Calculated properties

crystal & system & functional & remark & energy difference between the Co interstitial or interstitialcy and the most stable state of Co there [eV] \\
\hline
Co diffusion along the coincidence interface of Cu(001) with TiN(001) & matched at 13:9 surface cells, rotated by 33.7°, TiN strained by 1.5% and 1.5% & RPBE & the same calculation in r2SCAN missed its lab check; an idealized interface; may depend on the cell's width & 0.24 \\